First-principles data

compound	symmetry	case	functional	remark	electron affinity [eV]	lab value
(112̄0) Cd1 Mg1 S2 surface	R3m, rhombohedral	thickness t = 8.1 Å	r2SCAN+D4	-	3.64	-
Ge1 Sb2 Se4	-	two-dimensional structure	r2SCAN+rVV10	doubtful	4.67	-
(112̄0) Ba1 Bi1 Li1 surface	P6̄m2, hexagonal	thickness t = 9.7 Å	DFT (PBEsol)	-	2.64	-
MgO (magnesium oxide)	-	(001) facet, thickness t = 6.2 Å	DFT-LDA	-	1.89	MgO (Fm-3m): electron affinity = 1 eV
TiO2(B)	C2/m	(100) surface, 5.8 Å film	r2SCAN meta-GGA	-	4.52	TiO2 (phase not stated): electron affinity = 3.9 eV
Hf4S5Se3	Cm	sheet, 1 layer	rev-vdW-DF2	-	5.26	-
ZnWO₄ (zinc tungstate)	P2/c, monoclinic	(001) facet, thickness t = 5.0 Å	HSE06@PBE	-	3.36	-
(100) Pb5 S1 Se4 surface	Immm, orthorhombic	thickness t = 8.7 Å	HSE06 hybrid DFT	-	3.45	-
rhombohedral Bi2Se3	R-3m	sheet, 2 layers	DFT-LDA	-	5.48	-
(0001) 4H-carbon surface	-	H-passivated thin film, t = 8.3 Å	DFT (PBEsol)	-	0.85	-
(100) Ge1 O4 Si1 surface	P4̄2₁m, tetragonal	thickness t = 8.6 Å	PBE0@PBE	-	4.55	-
Ga1 In3 S1 Se1 Te2	-	two-dimensional structure	DFT (PBEsol)	-	4.48	-